Q: What does OFR2 give for As substituting for Se (site 9 of 9) in Ta4MoSSe9 (Cm) (1 in 27) (remark: doubtful: it includes the strain energy of another functional's geometry)?
A: The substitution energy is 1.47 eV.

Q: What does PBEsol give for Te substituting for As (site 5 of 7) in InGa6As7 (Cm) (1 in 21) (remark: doubtful)?
A: The substitution energy is 0.54 eV.

Task: estimate the PBEsol result for Ba-site Rb (RbBa) in Ba2 Ga1 Sr1 (P4/mmm, #123) (1 in 16).
Answer: substitution energy 0.94 eV

Task: estimate the HSE06 result for Bi substituting for Ge (site 9 of 13) in Ge13Si3 (R3m) (1 in 39).
Answer: substitution energy 1.69 eV

Task: estimate the PBEsol result for vanadium-site Ga (Ga_{V}) in InVO4-III (1 in 6).
Answer: substitution energy 6.92 eV

Q: What does r2SCAN give for Hf-site Sc (ScHf) in Cu2 Hf1 P2 (P-3m1, #164) (1 in 6)?
A: The substitution energy is -0.71 eV.

Q: What does HSE06 give for Co-site Ni (NiCo) in Co2 P1 Si1 Y1 (I4mm, #107) (1 in 10) (remark: doubtful)?
A: The substitution energy is -0.67 eV.

Task: estimate the HSE06 result for Cu-site Te (TeCu) in chalcopyrite CuBSe2 (1 in 10).
Answer: substitution energy 4.01 eV

Q: What does PET-OMAD-S (machine-learned potential) give for Ta-site Ti (TiTa) in Ir1 Ta1 (I4_1/amd, #141) (1 in 18)?
A: The substitution energy is -0.57 eV.

Q: What does r2SCAN+SOC give for S substituting for Sb (site 4 of 6) in In5AlSb6 (P3m1) (1 in 18) (remark: doubtful: it includes the strain energy of another functional's geometry)?
A: The substitution energy is 0.22 eV.

Q: What does BEEF-vdW give for Zr-site Ti (TiZr) in C2 Ta1 Zr1 (R-3m, #166) (1 in 8) (remark: doubtful: it includes the strain energy of another functional's geometry)?
A: The substitution energy is 0.33 eV.

Task: estimate the r2SCAN result for Ga-site Sn (SnGa) (next to 3 As and 1 P) in Al3 As4 Ga3 P2 (Pmm2, #25) (1 in 6).
Answer: substitution energy 1.86 eV

Q: What does PBEsol give for Si substituting for O (site 1 of 4) in Ba2ZnO3 (C2/c) (1 in 12)?
A: The substitution energy is 5.68 eV.

Q: What does r2SCAN give for substitutional Sn (SnAg) in hcp Ag (P6_3/mmc, #194) (1 in 36) (remark: doubtful)?
A: The substitution energy is -0.19 eV.

Task: estimate the LDA result for In-site Sn (SnIn) in ordered Mg2.5Zn0.5In (C2/m, #12) (1 in 8) (remark: doubtful: it includes the strain energy of another functional's geometry).
Answer: substitution energy 0.04 eV

Task: estimate the rVV10 result for As-site Cl (ClAs) in As1 Ga1 (1 in 27) (remark: doubtful).
Answer: substitution energy 0.19 eV

Task: estimate the MACE-MPA-0 (machine-learned potential) result for Co-site Zn (ZnCo) in Co2 In3 (P-3m1, #164) (1 in 12).
Answer: substitution energy -0.16 eV

Q: What does PBEsol give for Mo-site Nb (NbMo) in Cu3 Mo1 Ti4 (P4/mmm, #123) (1 in 4)?
A: The substitution energy is 0.52 eV.

Task: estimate the BEEF-vdW result for Sr-site Hf (HfSr) (12-fold site) in In1 Sr6 Zn1 (C2/m, #12) (1 in 24) (remark: doubtful: it includes the strain energy of another functional's geometry).
Answer: substitution energy 2.89 eV

Q: What does HSE06+D3(BJ) give for As substituting for S in Zr3SSe4Te (P3m1) (1 in 4)?
A: The substitution energy is 2.35 eV.

Q: What does SevenNet-l3i5+D3(BJ) (machine-learned potential) give for O-site N (NO) in ordered K0.25Li0.75TaO3 (Im-3, #204) (1 in 24)?
A: The substitution energy is 5.29 eV.

Task: estimate the PET-OMat-S (machine-learned potential) result for Ta substituting for Hf in HfNbZn2 (P4/mmm) (1 in 8).
Answer: substitution energy 0.39 eV

Task: estimate the r2SCAN result for substitutional Fe (FeMn) in Mn (Fm-3m, #225) (1 in 27).
Answer: substitution energy 0.70 eV

Q: What does r2SCAN give for Ga substituting for Pt in CoPt2Ni9 (P4/mmm) (1 in 8)?
A: The substitution energy is -0.62 eV.